Computed values

transition-state theory on r2SCAN+rVV10 gives the etch step (*Si)2SiCl2 → the surface without it + SiCl2(g) (SiCl2 leaving; once the site has reacted with 1 HCl) on dimer-reconstructed Si(100)-(2×1) surface with each dimer atom capped by one Cl (1.18 nm² cell) (remark: this method missed its lab check on barriers; includes the strain of a crowded layer; the products lie above the transition state) a lg(k/s⁻¹) for passage over the barrier at 25 °C of -25.9, a lg(k/s⁻¹) for passage over the barrier at 250 °C of -8.9 and a lg(k/s⁻¹) for passage over the barrier at 600 °C of 0.2. transition-state theory on ωB97M-V//r2SCAN+rVV10 predicts that the reaction O-Sn(NMe2)3* + H2O + H2O → O-Sn(NMe2)2(OH)* + HNMe2 + H2O (co-reactant's ligand exchange; following O-H* + Sn(NMe2)4 → O-Sn(NMe2)3* + HNMe2; the grafted Sn is bonded to one O of the surface) on α-cristobalite SiO2(101) with 4.9 single silanols per nm² (1.63 nm² cell) (remark: r2SCAN+rVV10 missed its lab check on barriers; the products lie above the transition state) has a log₁₀ of the first-order rate constant for reaction from the adsorbed state, in s⁻¹, at 100 °C of 9.4, a log₁₀ of the first-order rate constant for reaction from the adsorbed state, in s⁻¹, at 200 °C of 9.8, a log₁₀ of the first-order rate constant for reaction from the adsorbed state, in s⁻¹, at 300 °C of 10.1 and a log₁₀ of the first-order rate constant for reaction from the adsorbed state, in s⁻¹, at 400 °C of 10.3. transition-state theory on HSE06-D3(BJ)//r2SCAN+rVV10 predicts that the reaction H* + H* → H2(g) (recombinative desorption) at an adatom and the nearest rest atom (Ge-H and Ge-H) on otherwise clean Si(111)-2×2 with adatoms (1.54 nm² cell) (remark: r2SCAN+rVV10 missed its lab check on barriers; its electronic state is in doubt) has a log10[k(400 °C)/s⁻¹] of 0.7, a log10[k(600 °C)/s⁻¹] of 3.6, a log10[k(800 °C)/s⁻¹] of 5.5 and a log10[k(1000 °C)/s⁻¹] of 6.8.